Computed values

With vdW-DF-cx, we obtain for MnPSe4 (P-1) a mean density of states in a window of roughly ±0.4 eV centred on E_F of 0.364 states/eV per atom, a degree of spin polarisation around E_F of -26.21 % and a largest single-site spin moment (m_max) of 2.485 Bohr magnetons.

Calculations on Mn2Co4Al3In3 (I4/mmm) with r²SCAN yield a mean density of states in a window of roughly ±0.4 eV centred on E_F of 0.614 states/eV per atom, a degree of spin polarisation around E_F of -34.39 % and a largest single-site spin moment (m_max) of 3.666 Bohr magnetons.

With GGA-PBEsol, we obtain for Ni5AuSn6 (R-3) (-2.25% biaxial strain in the (0001) plane, other dimensions held) a mean density of states in a window of roughly ±0.4 eV centred on E_F of 0.453 states/eV per atom, an elastic strain energy of 15.91 meV per atom and a half-trace of the in-plane stress tensor (compression negative) of -6.841 GPa.

Calculations on ZrMoSi (Pnma) with OFR2 yield a mean density of states in a window of roughly ±0.4 eV centred on E_F of 0.467 states/eV per atom.

With GGA-PBEsol, we obtain for BaSr3Ni4Si4 (I4mm) (at 2 GPa) a mean density of states in a window of roughly ±0.4 eV centred on E_F of 0.697 states/eV per atom.

With HSE, we obtain for Nb3CN2 (Ima2) a mean density of states in a window of roughly ±0.4 eV centred on E_F of 0.190 states/eV per atom.

Calculations on Ti4ZrS5Se5 (P3m1) with DFT-LDA yield a mean density of states in a window of roughly ±0.4 eV centred on E_F of 0.363 states/eV per atom.

Calculations on In4Au4BiSb3 (P-43m) with r2SCAN-L (remark: doubtful) yield a mean density of states in a window of roughly ±0.4 eV centred on E_F of 0.562 states/eV per atom.

Calculations on SrCa3Ge4 (Cm) with GGA-PBEsol yield a mean density of states in a window of roughly ±0.4 eV centred on E_F of 0.426 states/eV per atom, a Hill shear modulus of 33.86 GPa, a VRH Young's modulus of 82.24 GPa, an ω_max(Γ) of the simulation cell of 213.8 cm⁻¹, a mixing enthalpy with respect to Cmcm SrGe and Cmcm CaGe of 10.36 meV per atom and a ν_VRH of 0.214.

Calculations on CaCdCu4O6 (Pmm2) with r²SCAN yield a mean density of states in a window of roughly ±0.4 eV centred on E_F of 0.283 states/eV per atom, a Hill shear modulus of 30.51 GPa, a VRH Young's modulus of 81.21 GPa, a ν_VRH of 0.331, a longitudinal sound speed in the polycrystalline material of 4.556 km s⁻¹ and a transverse sound velocity v_t of the polycrystalline aggregate of 2.290 km s⁻¹.

Calculations on TaPt (P4/mmm) with DFT-LDA yield a mean density of states in a window of roughly ±0.4 eV centred on E_F of 0.595 states/eV per atom.

With rev-vdW-DF2, we obtain for TaNb2Mo3 (P2/m) a mean density of states in a window of roughly ±0.4 eV centred on E_F of 0.738 states/eV per atom.

With WC, we obtain for BaSrPd2Si2Ge4 (Amm2) a mean density of states in a window of roughly ±0.4 eV centred on E_F of 0.347 states/eV per atom and a mixing enthalpy with respect to I4mm BaPdSiGe2 and I4mm SrPdSiGe2 of 1.992 meV per atom.

With BLYP, we obtain for Ti2Ta2Mn (Fmmm) a mean density of states in a window of roughly ±0.4 eV centred on E_F of 1.022 states/eV per atom.

Calculations on BaMgAu2Zn (F222) with vdW-DF yield a mean density of states in a window of roughly ±0.4 eV centred on E_F of 0.452 states/eV per atom.

With HSE, we obtain for Sc2TiZnN (P4/mmm) a mean density of states in a window of roughly ±0.4 eV centred on E_F of 0.348 states/eV per atom.

Calculations on Ir2CdGa (Cmmm) with rev-vdW-DF2 yield a mean density of states in a window of roughly ±0.4 eV centred on E_F of 0.442 states/eV per atom.

Calculations on La3Bi6SbAs2 (C2/m) ((010) biaxial strain, ε = -1%) with HISS+SOC yield a mean density of states in a window of roughly ±0.4 eV centred on E_F of 0.492 states/eV per atom.

With HSE12, we obtain for Ta2NbV3Mn6 (Cmmm) a mean density of states in a window of roughly ±0.4 eV centred on E_F of 0.178 states/eV per atom.

Calculations on CrMo2Os6Si3 (Immm) (on the lattice of CrMo2Fe6Si3) with HSE yield a mean density of states in a window of roughly ±0.4 eV centred on E_F of 0.418 states/eV per atom, a degree of spin polarisation around E_F of 1.66 % and a largest single-site spin moment (m_max) of 2.116 Bohr magnetons.

Calculations on Au4Ag2ZnCd (I4/mmm) with r2SCAN+rVV10 yield a mean density of states in a window of roughly ±0.4 eV centred on E_F of 0.273 states/eV per atom.

With N12, we obtain for L12 Pt3Ni a mean density of states in a window of roughly ±0.4 eV centred on E_F of 1.547 states/eV per atom, a degree of spin polarisation around E_F of -21.63 % and a largest single-site spin moment (m_max) of 0.503 Bohr magnetons.

With r²SCAN, we obtain for Ta4Ge3P (C2) a mean density of states in a window of roughly ±0.4 eV centred on E_F of 0.647 states/eV per atom and an ω_max(Γ) of the simulation cell of 353.9 cm⁻¹.

With AM05, we obtain for HgBi2 (P-3m1) a mean density of states in a window of roughly ±0.4 eV centred on E_F of 0.419 states/eV per atom and an ω_max(Γ) of the simulation cell of 102.4 cm⁻¹.

Calculations on Ti2C (Fd-3m) with LAK yield a mean density of states in a window of roughly ±0.4 eV centred on E_F of 0.507 states/eV per atom.

With HSE, we obtain for TaNb2N3 (P31m) a mean density of states in a window of roughly ±0.4 eV centred on E_F of 0.210 states/eV per atom.

Calculations on Ag2C (Fm-3m) with HISS yield a mean density of states in a window of roughly ±0.4 eV centred on E_F of 0.438 states/eV per atom.

Calculations on MnVCo6Si4 (C2/m) (at the lattice parameters of MnVCo6Ga4) with GGA-PBEsol yield a mean density of states in a window of roughly ±0.4 eV centred on E_F of 0.738 states/eV per atom, a degree of spin polarisation around E_F of 3.63 % and a largest single-site spin moment (m_max) of 3.177 Bohr magnetons.

Calculations on SrCa3Rh6Mg2 (R3m) with rev-vdW-DF2 (remark: doubtful: the average over energy may be far from the value at the Fermi level itself, and can even change the other way) yield a mean density of states in a window of roughly ±0.4 eV centred on E_F of 0.929 states/eV per atom.

With r2SCAN+SOC, we obtain for K2AuBr3Cl (Amm2) (remark: doubtful: a missing or small moment may come from starting with too little spin, or none) a mean density of states in a window of roughly ±0.4 eV centred on E_F of 0.317 states/eV per atom.

With HISS, we obtain for In5GaS8 (I-4) (at 8 GPa) a mean density of states in a window of roughly ±0.4 eV centred on E_F of 0.076 states/eV per atom.

Calculations on Sr4PdPt3As4 (C2) with rSCAN yield a mean density of states in a window of roughly ±0.4 eV centred on E_F of 0.400 states/eV per atom.